Relaxed structures from a DFT study of the gas-phase ligand exchange VOCl3 + Al(N(CH3)2)3 → VO(N(CH3)2)Cl2 + Al(N(CH3)2)2Cl

They can include metastable forms and fragments. Learned potentials proposed many of the starting structures.

A free molecule (2 C, 2 Cl, 6 H, 1 N, 1 O and 1 V atoms, singlet), relaxed in ωB97X-D3(BJ):
13
pbc="F F F"
V 0.373 -0.423 -1.565
C 0.921 0.054 1.058
H 1.032 1.066 1.481
H 0.691 -0.66 1.867
H 1.88 -0.237 0.604
N -0.145 0.043 0.064
C -1.459 0.412 0.556
H -1.771 -0.282 1.354
H -1.432 1.433 0.972
H -2.188 0.374 -0.262
Cl 1.851 1.021 -2.245
Cl 1.161 -2.447 -1.475
O -0.914 -0.354 -2.409

The products' complex (1 Al, 6 C, 3 Cl, 18 H, 3 N, 1 O and 1 V atoms, singlet), relaxed in ωB97X-D3(BJ):
33
pbc="F F F"
V -0.217 2.082 0.471
Cl 1.651 -1.363 -1.986
Cl 1.136 3.469 1.527
Cl -1.245 3.707 -0.611
O -1.208 1.55 1.513
Al 0.351 -0.632 -0.461
C -0.174 1.361 -2.425
H -0.223 0.566 -3.184
H -0.772 2.224 -2.751
H 0.875 1.676 -2.344
N -0.677 0.855 -1.13
C -2.121 0.571 -1.249
H -2.508 0.158 -0.311
H -2.285 -0.168 -2.051
H -2.675 1.492 -1.49
C 2.563 1.088 0.038
H 2.415 1.518 -0.961
H 3.039 1.845 0.677
H 3.233 0.221 -0.071
N 1.278 0.66 0.628
C 1.507 0.21 2.016
H 0.571 -0.148 2.461
H 1.9 1.037 2.627
H 2.235 -0.617 2.018
C -1.49 -1.765 1.46
H -2.486 -2.172 1.191
H -1.631 -0.708 1.726
H -1.165 -2.295 2.378
N -0.536 -1.928 0.382
C -0.367 -3.331 0.045
H -0.002 -3.915 0.914
H 0.355 -3.458 -0.773
H -1.325 -3.789 -0.274

The reactants' complex (1 Al, 6 C, 3 Cl, 18 H, 3 N, 1 O and 1 V atoms, singlet), relaxed in ωB97X-D3(BJ):
33
pbc="F F F"
V -0.074 2.189 1.716
Cl -0.817 1.759 3.716
Cl 1.973 2.545 1.177
Cl -0.542 4.305 1.954
O -0.961 1.806 0.444
Al -0.112 0.166 -0.246
C -1.384 -1.88 -1.692
H -1.693 -2.844 -1.236
H -1.997 -1.744 -2.606
H -0.335 -1.981 -2.009
N -1.537 -0.769 -0.773
C -2.907 -0.595 -0.348
H -3.587 -0.467 -1.214
H -3.019 0.299 0.283
H -3.284 -1.466 0.229
C 1.703 -0.398 2.119
H 1.827 -1.475 1.915
H 2.527 0.144 1.648
H 1.764 -0.245 3.21
N 0.403 0.059 1.617
C -0.632 -0.805 2.233
H -1.641 -0.446 2.001
H -0.515 -0.824 3.326
H -0.537 -1.832 1.844
C 0.736 0.642 -2.833
H 1.113 -0.121 -3.544
H -0.364 0.647 -2.905
H 1.1 1.627 -3.185
N 1.162 0.365 -1.471
C 2.603 0.342 -1.362
H 3.045 -0.395 -2.061
H 3.056 1.326 -1.597
H 2.926 0.065 -0.351

An intermediate (1 Al, 6 C, 3 Cl, 18 H, 3 N, 1 O and 1 V atoms, singlet), relaxed in ωB97X-D3(BJ):
33
pbc="F F F"
V 2.752 0.876 -0.405
Cl 3.642 2.144 1.13
Cl 1.23 0.231 -2.261
Cl 3.971 1.651 -2.043
O 3.21 -0.533 -0.029
Al -0.127 -0.229 -0.556
C 0.892 0.73 1.884
H 1.311 -0.272 2.036
H -0.162 0.731 2.21
H 1.454 1.456 2.49
N 0.959 1.084 0.453
C 0.504 2.472 0.238
H 1.076 3.165 0.873
H -0.567 2.556 0.473
H 0.646 2.759 -0.815
C -0.478 -2.354 1.294
H -1.145 -1.592 1.73
H -1.096 -3.254 1.1
H 0.257 -2.632 2.078
N 0.168 -1.865 0.094
C 1.061 -2.85 -0.48
H 1.867 -3.136 0.226
H 0.523 -3.778 -0.758
H 1.545 -2.463 -1.388
C -2.958 -0.436 -0.498
H -3.631 0.102 0.2
H -2.667 -1.383 -0.022
H -3.558 -0.69 -1.395
N -1.791 0.351 -0.846
C -2.145 1.541 -1.591
H -1.252 2.05 -1.983
H -2.78 1.294 -2.464
H -2.711 2.274 -0.979
